{"compound": "Sr2Ge3O8", "space_group": "#12", "method": "DFT-r2SCAN", "m*h,b [mₑ]": 2.5, "hole eff. mass (3° from a) [mₑ]": 4.4, "hole effective mass at 3° from the normal to the ab plane [mₑ]": 13}
{"compound": "AgZnGa5", "space_group": "#15", "method": "DFT-r2SCAN", "optical dielectric constant (real part, 633 nm)": -41, "imaginary dielectric function ε2(633 nm)": 31}
{"compound": "NiAu2GeO4", "space_group": "P2/m", "method": "r²SCAN+U", "calculated minimum direct band gap [eV]": 0.32, "calculated band gap including spin-orbit coupling [eV]": 0.15}
{"compound": "Co3MnSe4", "space_group": "#215", "method": "DFT-r2SCAN", "shear elastic modulus [GPa]": 23.8, "elastic modulus (E) [GPa]": 57.3, "Poisson's ratio": 0.20, "calculated density [g cm⁻³]": 5.30, "inverse volume compressibility [GPa]": 32.2, "universal anisotropy factor AU": 0.01}
{"compound": "CsSiTe3", "space_group": "#9", "method": "r²SCAN+rVV10", "calculated lowest direct energy gap with spin–orbit effects [eV]": 1.28}
{"compound": "Ti4MnPd", "space_group": "#123", "method": "DFT-r2SCAN", "main component Vzz of the EFG tensor at Mn [×10²¹ V/m²]": 0.40, "Mn quadrupolar asymmetry parameter ηQ": 0.00, "abs(CQ) for Mn [MHz]": 3.16, "Mn NQR frequency ν_NQR (highest line) [MHz]": 0.947, "main component Vzz of the EFG tensor at Pd [×10²¹ V/m²]": -7.80, "Pd quadrupolar asymmetry parameter ηQ": 0.00}
{"compound": "ordered Ca4Sb0.5As2.5", "space_group": "#82", "method": "r²SCAN+rVV10", "elastic constant C11 [GPa]": 91.6, "elastic constant C12 [GPa]": 27.1, "elastic constant C13 [GPa]": 23.9, "elastic constant C33 [GPa]": 104, "elastic constant C44 [GPa]": 21.1, "elastic constant C66 [GPa]": 13.8}
{"compound": "RhPd2Sb6", "space_group": "#162", "method": "DFT-r2SCAN", "rhodium 4d occupation number per atom": 8.4, "EF-referenced center of mass of the occupied Rh 4d partial DOS [eV]": -2.71, "palladium 4d occupation number per atom": 9.2, "EF-referenced center of mass of the occupied Pd 4d partial DOS [eV]": -3.99, "antimony 5s occupation number per atom": 1.7, "EF-referenced center of mass of the occupied Sb 5s partial DOS [eV]": -9.34}
{"compound": "Zr5Co2Ir", "space_group": "I4/mcm", "method": "DFT-r2SCAN", "magnetization M [Bohr magnetons per atom]": 0.0}
{"compound": "BaMgAuSn2", "space_group": "#119", "method": "DFT-r2SCAN", "Bader partial charge averaged over Ba sites [e]": 1.27, "Bader partial charge averaged over Mg sites [e]": 1.50, "Bader partial charge averaged over Au sites [e]": -1.03, "Bader partial charge averaged over Sn sites [e]": -0.87}
{"compound": "C14H13BClF2N3O", "space_group": "P-1", "method": "DFT-HSE06", "calculated E_gap [eV]": 2.2}
{"compound": "Sc6Fe2Ir", "space_group": "Immm", "method": "DFT-r2SCAN", "scandium 3d occupation number per atom": 1.9, "EF-referenced center of mass of the occupied Sc 3d partial DOS [eV]": -1.59, "iron 3d occupation number per atom": 6.9, "EF-referenced center of mass of the occupied Fe 3d partial DOS [eV]": -2.31, "iridium 5d occupation number per atom": 8.1, "EF-referenced center of mass of the occupied Ir 5d partial DOS [eV]": -2.88}
{"compound": "Cs2TeF6", "space_group": "#186", "method": "DFT-r2SCAN", "formation energy [eV per atom]": -2.7}
{"compound": "BaAl3Br12", "space_group": "R3c", "method": "r²SCAN+rVV10", "5d-projected local density of states at the Fermi level per eV per barium atom": 0.032, "3p-projected local density of states at the Fermi level per eV per aluminum atom": 0.011, "4p-projected local density of states at the Fermi level per eV per bromine atom": 1.03}
{"compound": "CrGeMoO6", "space_group": "#102", "method": "r²SCAN+U", "splitting between the top valence band and the next same-spin band [eV]": 0.45}
{"compound": "NaCd2AlO4", "space_group": "#121", "method": "DFT-r2SCAN", "average Bader volume of Na [Å3]": 8.8, "average Bader volume of Cd [Å3]": 17.5, "average Bader volume of Al [Å3]": 3.6, "average Bader volume of O [Å3]": 16.3}
{"compound": "TlAc2CoO6", "space_group": "#99", "method": "r²SCAN+U", "main component Vzz of the EFG tensor at Ac [×10²¹ V/m²]": 26.0, "Ac quadrupolar asymmetry parameter ηQ": 0.09}
{"compound": "Sr2Pt4Ga3Sn", "space_group": "P-4m2", "method": "DFT-r2SCAN", "optical dielectric constant (real part, 633 nm)": -10, "imaginary dielectric function ε2(633 nm)": 16}
{"compound": "TiCo4Rh", "space_group": "#216", "method": "DFT-r2SCAN", "magnetization M [Bohr magnetons per atom]": 1.1}
{"compound": "AuZnIn", "space_group": "#216", "method": "DFT-r2SCAN", "elastic constant C11 [GPa]": 101, "elastic constant C12 [GPa]": 79.1, "elastic constant C44 [GPa]": 18.3}
{"compound": "Ti5Ir6Ga", "space_group": "Immm", "method": "DFT-r2SCAN", "volume [Å³/atom]": 15}
{"compound": "Fe2NiIr", "space_group": "#47", "method": "DFT-r2SCAN", "iron 3d occupation number per atom": 6.5, "EF-referenced center of mass of the occupied Fe 3d partial DOS [eV]": -3.67, "nickel 3d occupation number per atom": 8.8, "EF-referenced center of mass of the occupied Ni 3d partial DOS [eV]": -2.54, "iridium 5d occupation number per atom": 8.1, "EF-referenced center of mass of the occupied Ir 5d partial DOS [eV]": -3.50}
{"compound": "Y10Si3Se7", "space_group": "C2/m", "method": "DFT-r2SCAN", "formation energy [eV per atom]": -1.8}
{"compound": "Mg5PdAl", "space_group": "#123", "method": "DFT-r2SCAN", "remark": "metallic, and in good metals electrons carry most of the heat", "κe (Wiedemann–Franz, 300 K) [W m-1 K-1]": 100, "bulk/shear modulus ratio": 1.68, "longitudinal sound velocity vL [km/s]": 5.78, "transverse sound velocity [km/s]": 3.33, "Debye-averaged speed of sound [km/s]": 3.70, "Debye temperature TD [K]": 404, "κL,min [W m-1 K-1]": 0.93}